Calculated properties

According to PBEsol + Kubo-Greenwood, Zr randomly substituted for Al in NiAl (Pm-3m) (11.8 defects per 100 lattice sites, i.e. 24% of the Al sublattice, static lattice, directionally averaged) has a residual (zero-temperature) resistivity of 91.4 micro-ohm cm and a residual electrical resistivity normalized by defect concentration of 7.8 μΩ cm per % of sites. According to PBEsol + Kubo-Greenwood, randomly placed Sn atoms on Al sites in RuAl (Pm-3m) (25.0 per 100 lattice sites, or 50% of the Al sites, atoms at rest, averaged over directions) (remark: the extrapolation to zero broadening is over 20% unsure) has a residual (zero-temperature) resistivity of 4.8 micro-ohm cm and a residual electrical resistivity normalized by defect concentration of 0.19 μΩ cm per % of sites. At the r2SCAN + Kubo-Greenwood on PBEsol geometries level, Hf randomly substituted for Cu in Cu (Fm-3m) (defect-to-lattice-site ratio 2.9:100, frozen ions, orientationally averaged) shows a residual (zero-temperature) resistivity of 25.1 micro-ohm cm and a residual electrical resistivity normalized by defect concentration of 8.7 μΩ cm per % of sites. According to r2SCAN + Kubo-Greenwood on PBEsol geometries, randomly placed Ag atoms on Al sites in Al3Sc (Pm-3m) (12.0 per 100 lattice sites, or 16% of the Al sites, atoms at rest, averaged over directions) has a residual (zero-temperature) resistivity of 64.3 micro-ohm cm and a residual electrical resistivity normalized by defect concentration of 5.3 μΩ cm per % of sites.